Computed values

crystal, space group, method, result
Pt7Mn8B, I4/mmm, r²SCAN, largest site-resolved magnetic moment 3.94 Bohr magnetons; spontaneous magnetization 0.00 T; magnitude of the spin polarisation P at the Fermi energy 0.00 %; energy change from FM to the most stable non-FM ordering -106.6 meV per magnetic atom
ZnCo2Si, P4/mmm, r²SCAN, theoretical density 8.05 g/cc; energy relative to the most stable decomposition products -2 meV per atom; cohesion energy 4.15 eV atom⁻¹; total density of states (TDOS) at EF 0.24 per eV per atom
Co7Ni, P-6m2, r²SCAN, theoretical density 9.21 g/cc; energy relative to the most stable decomposition products 19 meV per atom; cohesion energy 4.71 eV atom⁻¹; total density of states (TDOS) at EF 0.74 per eV per atom
MoLaSr2O5N, Cmc2_1, QSGW with the vertex, vertex-corrected QSGW band gap 6.17 eV; Eg^dir (QSGW + vertex) 6.29 eV